formula & space group & case & method & remark & result \\
\hline
GaN & - & vacancy–vacancy defect pair ($\mathrm{V_{Ga}}$–$\mathrm{V_{N}}$), total magnetic moment 0 μB for q = 0 and 1 μB for q = -1 & HSE06 & a lower electronic state was found; such energies were too low in their lab check & classical (Franck-Condon) emission energy for radiative electron capture at charge 0 0.34 eV; vertical photoionization energy for hole emission from charge state 0 2.88 eV \\
wurtzite AlN with Mg on 33.3% of the cation sites and V on 16.7% of the cation sites & - & stress-free, one quasi-random Al24Mg16V8N48 cell & LDA & not checked against measurements & lattice parameter a 3.197 Å; lattice constant c 4.949 Å \\
the gas-phase ion-pair formation e⁻ + Ga(CH2SiMe3)Cl2 → GaCl2⁻ + CH2SiMe3⁺ (rearranged) + e⁻ & - & - & B2GP-PLYP-D3(BJ)//ωB97X-D3(BJ) & not checked against measurements & thermochemical reaction threshold ΔE(0 K) 6.75 eV \\
tetragonal WSi$_{2}$ & I4/mmm & tantalum diffusing by the vacancy mechanism, substitutional on the W site, paired with V_W & r2SCAN & this method missed its lab check; may not be converged with the cell's size; a structure wasn't relaxed in its final electronic state; an upper bound & activation energy of diffusion at a fixed vacancy concentration 7.18 eV \\
(La, Ta)-codoped t-ZrO$_{2}$ (P42/nmc) with dopants on 6.25% and 6.25% of cation sites, respectively & - & coherent with the (001) plane of the polar phase at +2% biaxial strain, in its own most stable orientation, one SQS supercell (Zr$_{28}$La$_{2}$Ta$_{2}$O$_{64}$) & PBEsol & not checked against measurements; the tetragonal cell is distorted, and is tetragonal only on average & mean optical dielectric constant 5.44 \\
rutile TiO2 with 2 Er for Ti and 1 O vacancy in 12 formula units & - & lowest arrangement found, stress-free, space group Pm, the ideal rutile cell's axes a ≤ b, single domain at 0 K and fixed strain & PBEsol & the same calculation in r2SCAN+rVV10 missed its lab check; the rutile cell can't hold a distortion that may lower it; a very soft mode makes the permittivity uncertain along one axis; functionals disagree on whether it's polar; the cell is polar, so this may be a frozen ferroelectric's response; its symmetry isn't settled; undoped rutile TiO2 comes out much too soft & mean zero-frequency dielectric permittivity ε(0) 68.2; static dielectric constant ε$_{0}$ in the a direction 77.3; ε$_{b}$(0) 77.3; zero-frequency relative permittivity for E ∥ c 50.0 \\
gas-phase dissociative ionization e⁻ + Se(vinyl)Cl → SeCl + C2H3⁺ + 2 e⁻ & - & - & r2SCAN-D4//ωB97X-D3(BJ) & not checked against measurements & thermochemical reaction threshold ΔE(0 K) 11.65 eV \\
free-standing (001)-cut membrane of rutile-structured TiO$_{2}$ (P42/mnm) comprising 10 cationic layers & - & double-sided adsorption, 8 H$_{2}$O per side per (2×2) cell of 84 Å² & r2SCAN+rVV10 & not checked against measurements & surface stress along the 9.17 Å cell edge (tensile positive) -1.27 N/m; surface stress in the in-plane direction orthogonal to the 9.17 Å edge of the surface cell (positive values tensile) -1.49 N/m; shear surface stress along the 9.17 Å cell edge (absolute value) 0.03 N/m \\